Simulation summary

r2SCAN+rVV10 with HSE06 band edges + a hydrogenic model with r2SCAN's band mass gives a Li interstitial defect (Liᵢ) in ordered Ga₀.₅Al₀.₅Sb [P-4m2] (an ordered alloy) (remark: a lower state may be missing; spin-orbit coupling matters here, and is left out) a transition level above valence band (+1/0) of 1.08 eV and a transition level below conduction band (+1/0) of 0.01 eV.